DFT results

DFT (PBE) predicts that ferroelectric lithium tantalate (+0.75% axial strain in the [11-20] direction) has a mean transverse strain ε$_{trans}$ of -0.143 %.

DFT (PBEsol) predicts that ScGaB$_2$N$_4$ in No. 111 (+0.8% axial strain in the [110] direction) has a mean transverse strain ε$_{trans}$ of -0.170 %.

DFT (PBE) gives α-quartz GeO2 in P3121 (-0.75% uniaxial strain along [11-20]) a mean transverse strain ε$_{trans}$ of 0.179 %.

DFT-LDA predicts that WC-type niobium nitride in No. 187 (-1% axial strain in the [0001] direction) has a mean transverse strain ε$_{trans}$ of 0.188 %.

DFT (PBEsol) predicts that TaZrCN in No. 156 (+1.2% axial strain in the [1-100] direction) has a mean transverse strain ε$_{trans}$ of -0.251 %.

DFT (PBE) gives TaSiC$_2$ in No. 186 (+3% axial strain in the [1-100] direction) a mean transverse strain ε$_{trans}$ of -0.634 %.

DFT (PBE) predicts that TiHfCN in No. 160 (+2.4% axial strain in the [0001] direction) has a mean transverse strain ε$_{trans}$ of -0.487 %.

DFT (PBEsol) predicts that In$_3$Ga$_2$P$_5$ in No. 160 (+0.75% axial strain in the [11-20] direction) has a mean transverse strain ε$_{trans}$ of -0.195 %.

r2SCAN meta-GGA predicts that In$_2$GaAl$_2$P$_5$ in No. 160 (+3.6% axial strain in the [1-100] direction) has a mean transverse strain ε$_{trans}$ of -0.861 %.

DFT (PBE) predicts that Hf$_5$CN$_4$ in No. 139 (-3% axial strain in the [110] direction) has a mean transverse strain ε$_{trans}$ of 0.484 %.

r2SCAN meta-GGA predicts that Sr3HfTi2O9 in P4/mmm (-2.4% uniaxial strain along [001]) has a mean transverse strain ε$_{trans}$ of 0.523 %.

DFT (PBEsol) predicts that BaSrHf2O6 in P4/mmm (-1.2% uniaxial strain along [001]) has a mean transverse strain ε$_{trans}$ of 0.223 %.

DFT (PBEsol) gives tellurium-I (-0.8% axial strain in the [11-20] direction) a mean transverse strain ε$_{trans}$ of 0.207 %.

DFT (PBEsol) predicts that Lu$_4$ScGaAl$_2$O$_{12}$ in No. 146 (-1.2% axial strain in the [1-100] direction) has a mean transverse strain ε$_{trans}$ of 0.420 %.

DFT (PBE) gives In$_2$GaAl$_2$Sb$_5$ in No. 160 (+1% axial strain in the [1-100] direction) a mean transverse strain ε$_{trans}$ of -0.259 %.

PBE+D3(BJ) predicts that TiSnSe$_4$ in No. 156 (+1.5% axial strain in the [0001] direction) has a mean transverse strain ε$_{trans}$ of -0.166 %.

DFT (PBE) predicts that BaSrScNbO$_6$ in No. 129 (-2.4% axial strain in the [110] direction) has a mean transverse strain ε$_{trans}$ of 0.561 %.

DFT-LDA predicts that Sr3MgPtO6 in R-3c (+1.6% uniaxial strain along [1-100]) has a mean transverse strain ε$_{trans}$ of -0.394 %.

DFT (PBEsol) predicts that NaYBi$_6$ in No. 123 (+2.25% axial strain in the [001] direction) has a mean transverse strain ε$_{trans}$ of -0.908 %.

DFT (PBEsol) gives AuCuSn$_2$ in No. 164 (+1.5% axial strain in the [1-100] direction) a mean transverse strain ε$_{trans}$ of -0.615 %.

DFT (PBE) gives MnCoOS in No. 8 (+2% axial strain in the [010] direction) a mean transverse strain ε$_{trans}$ of -0.491 %.

DFT (PBE) predicts that Fe$_4$SnSi$_3$ in No. 146 (+1% axial strain in the [0001] direction) has a mean transverse strain ε$_{trans}$ of -0.264 %.

DFT (PBEsol) gives In$_5$GaP$_6$ in No. 115 (+2% axial strain in the [001] direction) a mean transverse strain ε$_{trans}$ of -0.675 %.

r2SCAN meta-GGA gives Zr$_2$N in No. 136 (+2.4% axial strain in the [001] direction) a mean transverse strain ε$_{trans}$ of -0.539 %.